Simulation summary

Task: estimate the HSE06 result for the Si_2Ge≡Ge• dangling bond with added Cl, near the SiO2/relaxed Si0.25Ge0.75(001) interface (distance from interface 1 into the Si0.25Ge0.75: 1.4 Å) (remark: one site in one model; shallow levels aren't counted; a lower structure may be missing).
Answer: lowest-energy charge state over the entire Si0.25Ge0.75 bandgap 0.00 e